Calculated properties

[r²SCAN] cubic RuAl [Pm-3m, cubic], relaxed (110)[001] shear, constant hydrostatic P = 4 GPa, stress and strain measured from the pressurized state (remark: run without spin, though a magnetic state lies lower at the highest stress; past the first instability in r2SCAN): minimum Ru–Al distance at maximum stress among atoms that are neighbors in the unstrained crystal = 2.42 Å, d_max(Ru–Al) at peak stress over pairs that are neighbors at zero strain = 2.98 Å, shortest interatomic distance d(Ru–Ru) at the highest stress for pairs that were neighbours before straining = 2.94 Å, max. Ru-Ru interatomic distance at max. stress (zero-strain neighbor list) = 3.07 Å, shortest interatomic distance d(Al–Al) at the highest stress for pairs that were neighbours before straining = 2.94 Å, max. Al-Al interatomic distance at max. stress (zero-strain neighbor list) = 3.07 Å